[r²SCAN] Cu6CrO8Br (Fm-3m): energy of the first peak relative to the first inflection point = 0.5 eV